Crystal & Space group & Method & Remark & Result \\
\hline
In$_{4}$Ga$_{2}$P$_{5}$As & #156 & PET-MAD-S 1.6 (machine-learned potential) & without LO-TO splitting & maximum zone-center phonon frequency (no LO-TO splitting) 368 cm⁻¹ \\
TiPt$_{2}$Al & #123 & MACE-MPA-0 (machine-learned potential) & - & B$_{0}$ 201 GPa \\